Calculated properties

gas-phase dissociative ionization e⁻ + Mg(OH)(OtBu) → Mg(OH) + OtBu⁺ (rearranged) + 2 e⁻ by r2SCAN-D4//ωB97X-D3(BJ) (remark: not checked against measurements) -> reaction threshold energy from thermochemistry at 0 K 9.80 eV
dissociative electron attachment to gas-phase AlBr3 yielding AlBr2⁻ + Br by CCSD(T)//ωB97X-D3(BJ) (remark: not checked against measurements) -> reaction threshold energy from thermochemistry at 0 K 1.69 eV
gas-phase dissociative electron attachment e⁻ + HfMeCl2 → HfMeCl⁻ + Cl by CCSD(T)//ωB97X-D3(BJ) (remark: not checked against measurements) -> reaction threshold energy from thermochemistry at 0 K 4.31 eV
ZrCl2⁺ formation from gas-phase ZrCl3 (e⁻ + ZrCl3 → ZrCl2⁺ + Cl + 2e⁻) by B2GP-PLYP-D3(BJ)//ωB97X-D3(BJ) (remark: not checked against measurements) -> reaction threshold energy from thermochemistry at 0 K 12.52 eV
gas-phase dissociative ionization e⁻ + PbMe2 → PbMe⁺ + CH3 + 2 e⁻ by B2GP-PLYP-D3(BJ)//ωB97X-D3(BJ) (remark: not checked against measurements) -> reaction threshold energy from thermochemistry at 0 K 8.57 eV
gas-phase dissociative electron attachment e⁻ + AcOnBu → CH3CH2CH2CH2OCO⁻ + CH3, parent molecule: butyl acetate by PBE0-D3(BJ)//ωB97X-D3(BJ) (remark: not checked against measurements) -> reaction threshold energy from thermochemistry at 0 K 2.78 eV
gas-phase DEA pathway from TiO(OH) to the fragment anion OH⁻ and its neutral counterpart TiO by B2GP-PLYP-D3(BJ)//ωB97X-D3(BJ) (remark: not checked against measurements) -> reaction threshold energy from thermochemistry at 0 K 2.82 eV
gas-phase electron-impact dissociative ionization RhCl(CO)3 + e⁻ → CO⁺ + RhCl(CO)2 + 2e⁻ by PBE0-D3(BJ)//ωB97X-D3(BJ) (remark: not checked against measurements) -> reaction threshold energy from thermochemistry at 0 K 15.37 eV
the gas-phase dissociative electron attachment e⁻ + InMe2(iBu) → InMe2⁻ + iBu by ωB97M-V//ωB97X-D3(BJ) (remark: not checked against measurements) -> reaction threshold energy from thermochemistry at 0 K 1.39 eV
gas-phase dissociative ionization e⁻ + Sn(vinyl)4 → Sn(vinyl)3⁺ + C2H3 + 2 e⁻ by r2SCAN-D4//ωB97X-D3(BJ) (remark: not checked against measurements) -> reaction threshold energy from thermochemistry at 0 K 9.18 eV
the gas-phase ion-pair formation e⁻ + CFI3 → CFI2⁺ + I⁻ + e⁻ by B2GP-PLYP-D3(BJ)//ωB97X-D3(BJ) (remark: not checked against measurements) -> reaction threshold energy from thermochemistry at 0 K 6.52 eV
gas-phase dissociative ionization e⁻ + ScEtCl2 → ScCl2 + C2H5⁺ + 2 e⁻ by r2SCAN-D4//ωB97X-D3(BJ) (remark: not checked against measurements) -> reaction threshold energy from thermochemistry at 0 K 11.10 eV